## Br6Cd2InNa (R3)
DFT (r2SCAN) results
mean electronic relative permittivity: 4.129
long-wavelength refractive index (mean over directions): 2.032

## Ba2Bi2Br2CaSr (R3m)
DFT-PBEsol results
mean electronic relative permittivity: 6.314
long-wavelength refractive index (mean over directions): 2.513
birefringence (extraordinary less ordinary index): -0.163